formula & system & method & total spin population on the Mg atoms [electrons] & total spin population on the Nb atoms [electrons] & total spin population on the O atoms [electrons] \\
\hline
rock-salt magnesia & Nb atom occupying a Mg lattice site, charge +1, spin 1, about D4h symmetry & r2SCAN on HSE06 geometries & 0.05 & 1.49 & 0.46 \\